[HSE06] missing oxygen atom in amorphous In-Sn oxide with an In-to-Sn atomic ratio of 1:1, average over 5 sites with 2 In + 1 Sn around the O site, EF at the CBM, relative to ½O2 (remark: a learned potential made the glass; not checked against measurements; some of its traps are shallow in r2SCAN, and may ionise in a larger cell): ΔEf (charge 0) = 2.73 eV